bare, siloxane-bridged (0001) surface of α-quartz SiO2, reaction ZrCp(NMe2)3 → Zr(C5H5)(NMe2)2* + NMe2* (dissociative adsorption), 1.44 nm² cell by HSE06-D3(BJ)//r2SCAN+rVV10 with a ωB97M-V cluster correction (remark: not checked against measurements) => reactant E_ad (negative for exothermic adsorption) -0.81 eV
β-Si3N4(10-10) with 4.5 NH2 and 4.5 NH per nm², etch step (*N)2SiF2 + HF(g) → (*N)SiF3 + *NH (HF breaking the Si-N back bond, with a neighbouring group of the surface as the proton's relay; once the site has reacted with 1 HF), 1.32 nm² cell by rev-vdW-DF2//r2SCAN+rVV10 (remark: not checked against measurements) => initial-state adsorption energy E_ad (negative for binding) -0.89 eV, E(product) − E(separated reactants) -0.93 eV
Si(111) with a single bromine atom chemisorbed on each first-layer silicon atom, etch step (*Si)3SiBr + H2O(g) → (*Si)2SiBr(OH) + *SiH (H2O breaking the Si-Si back bond), 1.15 nm² cell by r2SCAN+rVV10 (remark: not checked against measurements) => initial-state adsorption energy E_ad (negative for binding) -0.17 eV
Ge(100)-(2×1):H with one H per dimer atom, etch step (*Ge)2(*GeH)Ge• + HCl(g) → (*Ge)2(*GeH)GeCl + H(g) (the dangling bond taking Cl from HCl), 1.28 nm² cell by HSE06-D3(BJ)//r2SCAN+rVV10 (remark: not checked against measurements) => initial-state adsorption energy E_ad (negative for binding) -0.27 eV, net energy change from isolated reactants to isolated products 0.72 eV, reaction energy before product desorption (relative to isolated reactants) 0.74 eV, desorption energy of the gas-phase product -0.02 eV